DFT results

Gd$_2$Au$_5$Al$_{10}$Si$_2$ (space group I4/mmm) by r2SCAN → bulk modulus B 113 GPa